Calculated properties

With r2SCAN, we obtain for NbWCo10Pt2Al2 (space group Imm2) a N(E) within ~0.4 eV of EF of 0.798 states/eV per atom, a spin polarization near EF of -38.83 %, a largest atomic spin magnetic moment of 1.632 Bohr magnetons and a mixing energy relative to NbCo5PtAl and WCo5PtAl in the Amm2 structure of 0.965 meV atom⁻¹.
With LDA, we obtain for Si3CGe2 (space group P3m1) (remark: doubtful: it includes the strain energy of another functional's geometry) an enthalpy of formation of 0.34 eV atom⁻¹.
Calculations on the (010) surface of Ba2Zn2PAsO (space group Cm) (8.1 Å film) with HSE06 yield a computed band gap of 1.67 eV.
Calculations on the (11-20) facet of Li2BaSrBi2 (space group P-3m1) (9.9 Å film) with HSE06 yield a computed lowest direct band-gap energy E_dir of 1.051 eV.
With GAM, we obtain for a slab model of the (110) surface of TiMnRhGe (about 13 Å thick) (remark: doubtful) a work function of 4.13 eV.
With r2SCAN, we obtain for Lu_W in monoclinic ZnWO4 (1 in 4) a cell parameter a of 4.679 Å, a length of lattice vector b of 5.747 Å, a length of lattice vector c of 5.082 Å, a mean dopant-site bond length (CN = 6) of 2.176 Å and a change in cell volume per atom of 3.874 %.
Calculations on the (110) facet of Y8Zn2In (space group C2/m) (4.8 Å film) with r2SCAN yield a surface energy of 1.09 J/m^2.
Calculations on YAuO2 (space group P6_3/mmc) with LDA (remark: doubtful: it includes the strain energy of another functional's geometry) yield an enthalpy of formation of -2.51 eV atom⁻¹.
With PBEsol, we obtain for TiTaW2 (space group F-43m) a N(E) within ~0.4 eV of EF of 1.081 states/eV per atom.
Calculations on the (010) facet of ordered Mg0.5Cd0.5S (space group Pmmn) (10.6 Å film) with MS2 yield an IP of 5.53 eV.
Calculations on HfZrRu2Co8 (space group P-4m2) with PBEsol yield a computed band gap of 0.00 eV.
Calculations on Sc4PtCu2Ga (space group R-3m) with r2SCAN yield a cell parameter a of 4.630 Å and a length of lattice vector c of 22.72 Å.
With PET-OMat-S (machine-learned potential), we obtain for the (110) surface of Fe3PtPd2 (space group Pmmm) (8.7 Å film) a surface energy of 1.69 J/m^2.
Calculations on a 2D form of TeS2 (space group C2) (4 layers) with HSE06+D3 yield a cleaving energy of 0.19 J/m^2.
Calculations on YHf2Rh3 (space group P4/mmm) with PET-OMat-S (machine-learned potential) (remark: without LO-TO splitting) yield a maximum zone-center phonon frequency (no LO-TO splitting) of 171 cm^-1.
Calculations on Mg3RhAl3Si2 (space group P-62m) with LDA (remark: doubtful) yield a N(E) within ~0.2 eV of EF of 0.376 states/eV per atom.